Relaxed structures from a DFT study of SiI3CH3 adsorbed on Si/Ti-terminated C54-TiSi2(131) (axes a < b < c)

They can include metastable forms and reference structures, such as a clean host or a free molecule. Learned potentials proposed many of the starting structures, and made any amorphous part.

A slab (CH3I3Si49Ti24), relaxed in rev-vdW-DF2 with the first 36 atoms held:
80
Lattice="11.2998 0 0 -0.3276 9.7828 0 0 0 27.5" pbc="T T F"
Ti 2.534 0.134 6.02
Si -0.004 1.211 6
Si 8.731 2.317 6.04
Ti 6.192 3.394 6.02
Si 3.653 4.472 6
Si 1.088 5.578 6.04
Ti 9.849 6.655 6.02
Si 7.311 7.733 6
Si 4.746 8.839 6.04
Si 6.667 0.95 6.575
Si 4.103 2.057 6.615
Ti 1.564 3.134 6.595
Si 10.325 4.211 6.575
Si 7.76 5.317 6.615
Ti 5.221 6.395 6.595
Si 2.682 7.472 6.575
Si 0.117 8.578 6.615
Ti 8.879 9.656 6.595
Si 4.083 0.167 8.302
Si 1.518 1.274 8.342
Ti 10.279 2.351 8.322
Si 7.74 3.428 8.302
Si 5.175 4.535 8.342
Ti 2.636 5.612 8.322
Si 0.098 6.689 8.302
Si 8.832 7.796 8.342
Ti 6.294 8.873 8.322
Si 8.189 1.013 8.918
Ti 5.651 2.09 8.898
Si 3.112 3.168 8.878
Si 0.547 4.274 8.918
Ti 9.308 5.351 8.898
Si 6.769 6.428 8.878
Si 4.204 7.535 8.918
Ti 1.666 8.612 8.898
Si 10.427 9.69 8.878
Ti 3.052 1.329 10.642
Si 0.528 2.388 10.637
Si 4.163 5.646 10.62
Si 5.593 0.23 10.673
Si 9.262 3.514 10.676
Ti 6.702 4.597 10.686
Si 1.603 6.764 10.673
Ti 10.353 7.844 10.681
Si 7.826 8.922 10.655
Si 7.147 2.123 11.137
Ti 2.094 4.296 11.202
Si 10.871 5.397 11.207
Ti 5.727 7.548 11.172
Si 3.236 8.655 11.17
Si 0.658 9.755 11.228
Ti 9.749 1.04 11.274
Si 4.599 3.28 11.291
Si 8.257 6.536 11.264
Si 4.607 1.308 12.805
Ti 10.801 3.53 12.932
Si 8.289 4.657 12.889
Ti 3.129 6.781 12.867
Si 0.688 7.783 12.902
Ti 7.074 0.308 12.988
Si 2.05 2.477 12.997
Si 5.622 5.749 13.04
Si 9.269 8.967 12.999
Si 8.601 2.272 13.204
Si 0.133 0.933 13.351
Si 7.193 7.578 13.428
Ti 2.231 9.755 13.432
Si 3.589 4.343 13.534
Si 1.115 5.354 13.515
Ti 9.844 6.545 13.546
Si 4.715 8.606 13.473
Ti 6.221 3.27 13.576
I 6.311 1.223 15.685
I 9.988 2.739 15.678
Si 7.496 4.067 15.781
I 9.047 6.431 16.193
C 7.066 4.109 17.642
H 6.578 5.077 17.84
H 6.371 3.302 17.907
H 7.96 4.04 18.278

A slab (CH3I3Si49Ti24), relaxed in rev-vdW-DF2 with the first 36 atoms held:
80
Lattice="11.2998 0 0 -0.3276 9.7828 0 0 0 27.5" pbc="T T F"
Ti 2.534 0.134 6.02
Si -0.004 1.211 6
Si 8.731 2.317 6.04
Ti 6.192 3.394 6.02
Si 3.653 4.472 6
Si 1.088 5.578 6.04
Ti 9.849 6.655 6.02
Si 7.311 7.733 6
Si 4.746 8.839 6.04
Si 6.667 0.95 6.575
Si 4.103 2.057 6.615
Ti 1.564 3.134 6.595
Si 10.325 4.211 6.575
Si 7.76 5.317 6.615
Ti 5.221 6.395 6.595
Si 2.682 7.472 6.575
Si 0.117 8.578 6.615
Ti 8.879 9.656 6.595
Si 4.083 0.167 8.302
Si 1.518 1.274 8.342
Ti 10.279 2.351 8.322
Si 7.74 3.428 8.302
Si 5.175 4.535 8.342
Ti 2.636 5.612 8.322
Si 0.098 6.689 8.302
Si 8.832 7.796 8.342
Ti 6.294 8.873 8.322
Si 8.189 1.013 8.918
Ti 5.651 2.09 8.898
Si 3.112 3.168 8.878
Si 0.547 4.274 8.918
Ti 9.308 5.351 8.898
Si 6.769 6.428 8.878
Si 4.204 7.535 8.918
Ti 1.666 8.612 8.898
Si 10.427 9.69 8.878
Ti 3.045 1.326 10.636
Si 0.526 2.387 10.623
Si 4.174 5.644 10.627
Si 5.628 0.246 10.678
Si 9.259 3.514 10.687
Ti 6.71 4.577 10.678
Si 1.601 6.781 10.691
Ti 10.361 7.854 10.672
Si 7.83 8.91 10.669
Ti 9.753 1.037 11.169
Si 7.231 2.125 11.212
Si 4.612 3.258 11.247
Ti 2.095 4.297 11.178
Si 10.878 5.412 11.203
Ti 5.737 7.544 11.197
Si 3.249 8.669 11.187
Si 8.268 6.513 11.31
Si 0.626 9.78 11.274
Si 4.595 1.299 12.794
Si 1.998 2.461 12.941
Ti 10.815 3.537 12.885
Si 8.33 4.532 12.906
Ti 3.139 6.777 12.877
Si 0.682 7.788 12.896
Ti 7.092 0.336 13.038
Si 5.636 5.703 12.988
Si 9.292 9.021 12.975
Si 7.23 7.574 13.431
Si -0.017 1.037 13.498
Si 8.861 2.079 13.481
Ti 6.201 3.216 13.508
Si 3.604 4.302 13.471
Si 1.127 5.343 13.511
Si 4.686 8.65 13.485
Ti 2.221 9.777 13.479
Ti 9.835 6.543 13.6
I 6.174 1.49 15.749
Si 3.442 0.775 15.827
I 9.887 6.706 16.208
I 2.53 2.875 16.878
H 3.913 8.514 17.003
C 3.299 9.379 17.298
H 2.291 9.011 17.556
H 4.059 0.073 18.188

A slab (CH3I3Si49Ti24), relaxed in rev-vdW-DF2 with the first 36 atoms held:
80
Lattice="11.2998 0 0 -0.3276 9.7828 0 0 0 27.5" pbc="T T F"
Ti 2.534 0.134 6.02
Si -0.004 1.211 6
Si 8.731 2.317 6.04
Ti 6.192 3.394 6.02
Si 3.653 4.472 6
Si 1.088 5.578 6.04
Ti 9.849 6.655 6.02
Si 7.311 7.733 6
Si 4.746 8.839 6.04
Si 6.667 0.95 6.575
Si 4.103 2.057 6.615
Ti 1.564 3.134 6.595
Si 10.325 4.211 6.575
Si 7.76 5.317 6.615
Ti 5.221 6.395 6.595
Si 2.682 7.472 6.575
Si 0.117 8.578 6.615
Ti 8.879 9.656 6.595
Si 4.083 0.167 8.302
Si 1.518 1.274 8.342
Ti 10.279 2.351 8.322
Si 7.74 3.428 8.302
Si 5.175 4.535 8.342
Ti 2.636 5.612 8.322
Si 0.098 6.689 8.302
Si 8.832 7.796 8.342
Ti 6.294 8.873 8.322
Si 8.189 1.013 8.918
Ti 5.651 2.09 8.898
Si 3.112 3.168 8.878
Si 0.547 4.274 8.918
Ti 9.308 5.351 8.898
Si 6.769 6.428 8.878
Si 4.204 7.535 8.918
Ti 1.666 8.612 8.898
Si 10.427 9.69 8.878
Si 0.513 2.39 10.627
Si 4.182 5.65 10.614
Si 7.835 8.908 10.645
Si 5.593 0.256 10.685
Ti 3.044 1.337 10.653
Si 9.257 3.508 10.677
Ti 6.703 4.566 10.662
Si 1.596 6.773 10.681
Ti 10.377 7.85 10.657
Ti 9.732 1.044 11.204
Si 7.219 2.12 11.197
Ti 2.095 4.306 11.165
Si 10.883 5.402 11.198
Si 8.304 6.482 11.213
Si 3.207 8.666 11.174
Si 0.949 0.004 11.299
Si 4.605 3.264 11.258
Ti 5.736 7.561 11.292
Si 4.624 1.345 12.86
Si 1.975 2.51 12.946
Ti 10.783 3.539 12.891
Si 8.321 4.553 12.909
Ti 3.124 6.749 12.869
Si 0.698 7.801 12.882
Si 9.373 8.998 12.948
Ti 7.131 0.258 12.965
Si 5.603 5.658 12.982
Si 7.399 7.426 13.29
Si 4.546 8.713 13.376
Ti 2.509 0.05 13.527
Si 11.251 1.076 13.505
Si 8.739 2.141 13.48
Ti 6.192 3.224 13.504
Si 1.153 5.287 13.527
Si 3.595 4.282 13.556
Ti 9.859 6.532 13.587
Si 5.448 2.088 15.766
I 6.475 9.546 15.863
I 3.055 0.983 16.15
I 9.848 6.809 16.201
C 5.737 2.69 17.54
H 6.785 3.024 17.618
H 5.087 3.562 17.722
H 5.545 1.931 18.311

A slab (CH3I3Si49Ti24), relaxed in rev-vdW-DF2 with the first 36 atoms held:
80
Lattice="11.2998 0 0 -0.3276 9.7828 0 0 0 27.5" pbc="T T F"
Ti 2.534 0.134 6.02
Si -0.004 1.211 6
Si 8.731 2.317 6.04
Ti 6.192 3.394 6.02
Si 3.653 4.472 6
Si 1.088 5.578 6.04
Ti 9.849 6.655 6.02
Si 7.311 7.733 6
Si 4.746 8.839 6.04
Si 6.667 0.95 6.575
Si 4.103 2.057 6.615
Ti 1.564 3.134 6.595
Si 10.325 4.211 6.575
Si 7.76 5.317 6.615
Ti 5.221 6.395 6.595
Si 2.682 7.472 6.575
Si 0.117 8.578 6.615
Ti 8.879 9.656 6.595
Si 4.083 0.167 8.302
Si 1.518 1.274 8.342
Ti 10.279 2.351 8.322
Si 7.74 3.428 8.302
Si 5.175 4.535 8.342
Ti 2.636 5.612 8.322
Si 0.098 6.689 8.302
Si 8.832 7.796 8.342
Ti 6.294 8.873 8.322
Si 8.189 1.013 8.918
Ti 5.651 2.09 8.898
Si 3.112 3.168 8.878
Si 0.547 4.274 8.918
Ti 9.308 5.351 8.898
Si 6.769 6.428 8.878
Si 4.204 7.535 8.918
Ti 1.666 8.612 8.898
Si 10.427 9.69 8.878
Si 0.523 2.384 10.622
Si 4.171 5.648 10.625
Si 7.831 8.914 10.632
Si 5.6 0.265 10.685
Ti 3.049 1.329 10.684
Si 9.259 3.517 10.682
Ti 6.707 4.593 10.678
Si 1.614 6.785 10.688
Ti 10.36 7.856 10.692
Ti 9.739 1.035 11.203
Si 7.228 2.15 11.187
Ti 2.095 4.298 11.2
Si 10.888 5.409 11.186
Ti 5.739 7.57 11.168
Si 3.242 8.668 11.179
Si 4.615 3.264 11.309
Si 8.272 6.517 11.277
Si 0.63 9.779 11.29
Ti 7.132 0.284 12.893
Si 4.692 1.287 12.911
Ti 10.795 3.533 12.877
Si 8.349 4.55 12.899
Si 5.613 5.748 12.935
Ti 3.141 6.804 12.887
Si 0.694 7.8 12.933
Si 1.976 2.468 12.977
Si 9.291 8.988 12.983
Si 7.217 7.573 13.437
Si -0.029 1.055 13.502
Si 8.756 2.099 13.484
Ti 6.222 3.286 13.51
Si 3.616 4.315 13.511
Si 1.114 5.346 13.502
Ti 9.854 6.517 13.497
Si 4.779 8.608 13.522
Ti 2.236 9.78 13.452
H 9.928 3.104 15.961
I 6.204 4.11 16.238
I 9.58 6.828 16.295
C 9.718 3.263 17.031
Si 8.516 4.67 17.263
H 9.287 2.34 17.447
H 10.656 3.5 17.554
I 8.137 5.092 19.67
